Calculated properties

Within r²SCAN, an In atom (with a share of the trapped electrons; neighbours O at 2.13, 2.14, 2.35 and 2.55 Å; nearest metal In at 2.91 Å; 5.1 Å from the defect) at an O vacancy holding one H (charge -1; as H on metal; the missing O was bonded to 4 In; nearest metals In at 2.2 Å, In at 2.2 Å, In at 2.2 Å, In at 2.3 Å and In at 3.6 Å) in a-InGaZnO (In:Ga:Zn = 10:1:1) (remark: such values missed their lab check, which had only other elements; a learned potential made the glass; it may ionize in a larger cell; metals trap two of the electrons, and in HSE06 such forms are almost never as stable as charge +1) is found to have a nuclear quadrupole interaction constant C_Q(¹¹⁵In) of 361 MHz and an EFG tensor asymmetry of 0.83.
gaseous CoCl(CO)3⁺ (quartet, cation of: tricarbonylchlorocobalt) was studied in ωB97X-D3(BJ) (remark: a ground state's spin is unsure), where its r(Co-Cl) equals 2.092 Å, its r(Co-C) (center to ligand) equals 2.087 Å, its C–Co–C angle equals 110 ° and its angle subtended at Co by C and Cl equals 109 °.
Within r²SCAN, an O atom (bonded to 1 Ga and 2 Zn; 2.29 Å from the defect) at interstitial H (charge +1; as a hydroxyl; nearest metals Zn at 2.3 Å, Ga at 2.4 Å, Zn at 2.8 Å, Zn at 2.9 Å and Zn at 3.1 Å) in amorphous InGaZnO4 with a low mass density of 5.53 g cm⁻³ (remark: such values missed their lab check; a learned potential made the glass) is found to have an oxygen-17 quadrupolar coupling C_Q of -3.87 MHz and an EFG tensor asymmetry of 0.63.
a single adsorbed Co atom on Co(0001) surface-alloyed with Ta to 25% of the top layer was studied in RPBE (remark: the added element's arrangement is assumed), where its shortest distance to an Co atom at the most stable adsorption site equals 2.28 Å, its z_ad − z_top(clean) at the lowest-energy site equals 1.54 Å, its Bader partial charge at the energetically preferred site equals 0.01 e and its absolute value of the Hirshfeld-projected spin moment on the adatom, most stable site equals 2.14 μB.
An O atom (bonded to 4 Zn; 3.78 Å from the defect) at interstitial H (charge -1; as H on metal; nearest metals Zn at 1.7 Å, Zn at 1.7 Å, Zn at 1.8 Å, Zn at 2.8 Å and In at 3.2 Å) in amorphous indium zinc oxide with an atomic In:Zn ratio of 1:2 was studied in LAK on r2SCAN geometries (remark: such values missed their lab check; a learned potential made the glass; it may ionize in a larger cell; usually not the lowest form at this charge), where its oxygen-17 quadrupolar coupling C_Q equals -1.05 MHz.
Within r²SCAN, an O atom (bonded to 1 In and 2 Ga; 3.54 Å from the defect) at an O vacancy (charge 0; the missing O was bonded to 1 In and 2 Ga; nearest metals Ga at 1.6 Å, In at 2.2 Å, Ga at 3.1 Å, Ga at 3.7 Å and In at 3.8 Å) in amorphous indium gallium oxide with an atomic In:Ga ratio of 1:1 (remark: such values missed their lab check; a learned potential made the glass) is found to have an oxygen-17 quadrupolar coupling C_Q of 5.41 MHz and an EFG tensor asymmetry of 0.17.
Within optB88-vdW//rev-vdW-DF2, Al(CH3CH(CH2)CH3)3Cl adsorbed on Al-terminated θ-CuAl2(001) (remark: the same calculation in rev-vdW-DF2 missed its lab check) is found to have a formation energy w.r.t. Al(s) + CH4(g) + HCl(g) + H2(g) of 4.27 eV.
octafluorocyclobutane adsorbed on 4H-SiC(0001), with one H on each top Si atom (associative (non-dissociative) adsorption at 1.02 nm⁻²) was studied in rev-vdW-DF2//r2SCAN+rVV10 (remark: not checked against measurements), where its binding energy to the surface (negative if bound) equals -0.22 eV.
gaseous NiCl2(SMe2) was studied in PBE0-D3(BJ), where its Ni-Cl bond distance, center to ligand equals 2.123 Å, its Ni-S bond distance, center to ligand equals 2.313 Å, its central Ni atomic charge from intrinsic atomic orbitals equals 1.08 e and its atoms-in-molecules (AIM) charge of the central Ni atom equals 1.01 e.
an oxygen vacancy in an O-rich W(110)/a-SiO2/W(110) stack (1.8 additional O per nm²) (2-fold Si-coordinated site in a-SiO2, 3.9 Å from the electrode's outermost plane at interface 1, 8.8×10¹³ cm⁻²) was studied in HSE06 (remark: one site in one model), where its number of electrons transferred from the defect to the electrode (Bader) equals 0.00 and its minimum Si–Si separation across the vacancy equals 2.38 Å.
Ti(CH3CH(CH3)O)2(NH) adsorbed on N/Ti-terminated TiN(100) was studied in rev-vdW-DF2, where its maximum C-O bond length within the adsorbate equals 1.43 Å and its Ti–N bond distance in the adsorbate equals 1.83 Å.
Within HSE06, S phase (Al2CuMg) (crystal structure from r2SCAN, cell edges a, c, b in order of increasing length) is found to have an a-axis ρ₀λ figure of merit in the constant-mean-free-path approximation of 11.2 ×10⁻¹⁶ Ω m², a product of bulk resistivity and electron mean free path for current along b, with constant mean free path of 16.0 ×10⁻¹⁶ Ω m², a product of bulk resistivity and electron mean free path for current along c, with constant mean free path of 10.7 ×10⁻¹⁶ Ω m² and a resistivity scaling figure of merit ρλ (constant-λ approximation, from orientation-averaged σ) of 12.2 ×10⁻¹⁶ Ω m².
Within r2SCAN+rVV10, the reaction O-H* + HfI4 → O-HfI3* + HI at a full inhibitor layer of aniline (bound by aniline + OH* → C6H6N* + H2O; 4.2 per nm²), less one molecule per cell, on amorphous HfO2 with 6.7 OH/nm² (1.19 nm² supercell) (remark: one patch of a glass that a learned potential made) is found to have a reacting H-I distance at the transition state of 1.71 Å, a reacting Hf-O distance at the transition state of 2.10 Å, a reacting O-H distance at the transition state of 1.70 Å and a reacting Hf-I distance at the transition state of 3.08 Å.
Within ωB97M-V/SMD//B3LYP-D4, Si–Si scission by aqueous NH4⁺/HF2⁻ in Si(SiH3)(OH)2-SiH3 (Si cluster model) (3 more waters included explicitly, 1 mol dm⁻³ etchant with its components already associated, proceeds associatively) (remark: this method missed its lab check) is found to have an overall free-energy barrier ΔG‡ (25 °C, largest climb from the reactants or any earlier minimum) of 53.9 kJ/mol and a log10(k_Eyring/s⁻¹) per bond at 25 °C with 1 mol/L pre-associated etchant of 3.4.
Within r2SCAN+rVV10, a substrate-free Hf0.5Zr0.5O2 film with a thickness of 8 cation layers, cut parallel to the (110) plane of the polar Pca21 crystal (c-axis polarization, alternating hafnium and zirconium planes, NH3 uptake of 3 per 37 Å² per side) (remark: not checked against measurements) is found to have a surface energy per unit area (mean of both faces, relative to the crystal and free NH3 at 0 K) of 0.32 J/m², an energy above the monoclinic bulk (space group P21/c), with NH3 referenced to the free molecule at 0 K of 130.2 meV per cation, a relative energy of the parent bulk polymorph, referenced to bulk monoclinic P21/c of 39.3 meV per cation and a ΔE per adsorbed NH3 with respect to the clean film (negative when adsorption is favored) of -1.261 eV.
Within r2SCAN with half a core hole, an O atom (neighbours Zn at 2.00 Å (which has 4 O), Zn at 2.02 Å (4 O), Zn at 2.09 Å (4 O), In at 2.20 Å (6 O); 3.44 Å from the defect) at an O vacancy (charge 0; the missing O was bonded to 1 In and 3 Zn; nearest metals In at 1.7 Å, Zn at 1.7 Å, Zn at 1.7 Å, Zn at 2.6 Å and Zn at 3.3 Å) in amorphous indium zinc oxide with an atomic In:Zn ratio of 1:1 (broadening = 1 eV, energy calibrated to expt. ZnO peak) (remark: not checked against measurements; a learned potential made the glass) is found to have an O K-edge absorption cross section at the 1st of 4 peaks of 0.98 Mb, a peak absorption cross section at the oxygen K edge (2nd peak out of 4) of 0.85 Mb, a σ_abs at the 3rd of 4 O K-edge peaks of 0.91 Mb and an O K-edge XAS peak cross-section (peak 4 of 4) of 0.89 Mb.